Within PBEsol+D3, cubic CSe2 (Pa-3, #205) (remark: doubtful: it includes the strain energy of another functional's geometry) is found to have an energy per atom referenced to the P42/mnm structure of -15.32 meV per atom.

Within HSE06+D3, cubic CO2 (Pa-3, #205) is found to have an energy per atom referenced to the P42/mnm structure of -6.97 meV per atom.